First-principles data

Crystal	Symmetry	Case	Theory	Result
ZrPdSi	P-62m, no. 189	-	vdW-DF-C09	density of electronic states g(E) within roughly 0.2 eV on either side of the Fermi level 0.437 states/eV per atom
Pt3Si	C2/m, no. 12	-3% (100) biaxial strain	r2SCAN+D3(BJ)-ATM	density of electronic states g(E) within roughly 0.2 eV on either side of the Fermi level 0.273 states/eV per atom; strain energy 25.69 meV/atom; mean in-plane stress (negative in compression) -8.238 GPa
Sc2AuSi3	P-6m2, no. 187	-	PBEsol	density of electronic states g(E) within roughly 0.2 eV on either side of the Fermi level 0.404 states/eV per atom
Co3Ga	Cmcm	-	PBEsol	density of electronic states g(E) within roughly 0.2 eV on either side of the Fermi level 1.064 states/eV per atom; spin polarization near EF -56.40 %; shear modulus (VRH average) 74.10 GPa; Hill Young's modulus EH 199.0 GPa; maximum local spin moment 1.577 Bohr magnetons; Poisson's ratio from the Hill-averaged bulk and shear moduli 0.343
MnWCo3	Cc	-	HSE06	density of electronic states g(E) within roughly 0.2 eV on either side of the Fermi level 0.325 states/eV per atom; spin polarization near EF -23.82 %; maximum local spin moment 3.530 Bohr magnetons
SnMoS4	Cm	on the lattice of SnMoSe4	r2SCAN+rVV10	density of electronic states g(E) within roughly 0.2 eV on either side of the Fermi level 0.298 states/eV per atom
Pd3Al	Fm-3m	-	PBEsol	density of electronic states g(E) within roughly 0.2 eV on either side of the Fermi level 0.384 states/eV per atom; mean carrier speed at the Fermi energy 6.268 10⁵ m/s
TiC	P-6m2	on the lattice of WC	PBEsol	density of electronic states g(E) within roughly 0.2 eV on either side of the Fermi level 0.222 states/eV per atom; mean carrier speed at the Fermi energy 2.805 10⁵ m/s; elastic tensor component C13 129.0 GPa; elastic tensor component C33 531.2 GPa; elastic tensor component C44 -60.01 GPa
Co6PtNi	C2/m	+1.2% uniaxial strain along [100]	r2SCAN	density of electronic states g(E) within roughly 0.2 eV on either side of the Fermi level 0.801 states/eV per atom; spin polarization near EF -67.25 %; maximum local spin moment 2.009 Bohr magnetons
Mo3Sb	Pm-3n, no. 223	-	MS-B86bl	density of electronic states g(E) within roughly 0.2 eV on either side of the Fermi level 0.682 states/eV per atom
Fe2PtB2	P4/mbm, no. 127	-	PBEsol	density of electronic states g(E) within roughly 0.2 eV on either side of the Fermi level 0.712 states/eV per atom; spin polarization near EF -24.34 %; maximum local spin moment 1.893 Bohr magnetons; local orbital moment on the most magnetic species 0.026 Bohr magnetons; shear modulus (VRH average) 97.21 GPa; Hill Young's modulus EH 259.5 GPa
Sb2AsTe2	C2/m, no. 12	-	rev-vdW-DF2	density of electronic states g(E) within roughly 0.2 eV on either side of the Fermi level 0.265 states/eV per atom
Al7Mn2	C2/m	-	r2SCAN	density of electronic states g(E) within roughly 0.2 eV on either side of the Fermi level 0.366 states/eV per atom; spin polarization near EF 7.62 %; maximum local spin moment 2.457 Bohr magnetons
D019 MoCo3	P63/mmc, no. 194	(0001)-plane biaxial strain: +1%, cell clamped out of plane	r2SCAN	density of electronic states g(E) within roughly 0.2 eV on either side of the Fermi level 0.689 states/eV per atom; spin polarization near EF 18.42 %; maximum local spin moment 0.878 Bohr magnetons
TiNb5NiPt	Pmm2, no. 25	+0.75% (100) biaxial strain	HISS+SOC	density of electronic states g(E) within roughly 0.2 eV on either side of the Fermi level 0.535 states/eV per atom
V7Mo	P4/mmm	on the lattice of Nb7Mo	AM05	density of electronic states g(E) within roughly 0.2 eV on either side of the Fermi level 2.112 states/eV per atom